DFT results

TASK predicts that LiS4 [C2, monoclinic] has a calculated Eg,dir^TASK − Eg,fund^TASK of 0.53 eV.

GGA-PBE predicts that Li8B7 [P-6m2] has a calculated E_gap of 0.00 eV.

r2SCAN+rVV10 gives CsBiTiS4 [P21, monoclinic] a ρ of 4.22 g/cm3, an E_hull (compound itself excluded from the hull) of 40 meV/atom and an energy of cohesion of 4.10 eV atom⁻¹.

r²SCAN predicts that Mg3AlN3 [P2/m, monoclinic] has a volume per atom of 11.8 Å³ per atom.